Computed values

Q: What does optPBE-vdW give for Pd incorporated on the Au sublattice (site 1 of 3) in PtAu₃ (space group Pmm2, #25) (1 of 24 replaced)?
A: The substitution energy is -0.25 eV.

Task: estimate the r²SCAN+rVV10 result for Nb incorporated on the Mo sublattice in W₂MoTe₆ (space group P6̄m2, #187) (1 of 4 replaced).
Answer: substitution energy -0.55 eV

Q: What does DFT (r2SCAN) give for P substituting for S (site 4 of 4) in Hg2ZnS2Se (space group Cm) (1 in 12)?
A: The substitution energy is 1.79 eV.

Q: What does SG4 give for Cd incorporated on the Au sublattice in BaAuCu (space group P6̄m2, #187) (1 of 8 replaced) (remark: doubtful: it includes the strain energy of another functional's geometry)?
A: The substitution energy is 0.85 eV.

Task: estimate the DFT (PBEsol) result for Mn incorporated on the Cr sublattice (6-fold site) in Cr₃AgO₈ (space group P1̄, #2) (1 of 9 replaced) (remark: doubtful: it relaxed to a cell whose proportions differ from the given one's by over 8%).
Answer: substitution energy 0.96 eV

Q: What does DFT (PBEsol) give for K incorporated on the Sr sublattice in SrSnO₃ (space group Imma, #74) (1 of 6 replaced)?
A: The substitution energy is 4.67 eV.

Q: What does MS1 give for Sb substituting for W in Ta2WMoS8 (space group P-6m2) (1 in 4) (remark: doubtful: it includes the strain energy of another functional's geometry)?
A: The substitution energy is 4.70 eV.

Q: What does hybrid DFT (HSE06) give for Mo incorporated on the vanadium sublattice in HfV₆Ge₆ (space group P6/mmm, #191) (1 of 18 replaced) (remark: doubtful: it includes the strain energy of another functional's geometry)?
A: The substitution energy is 0.73 eV.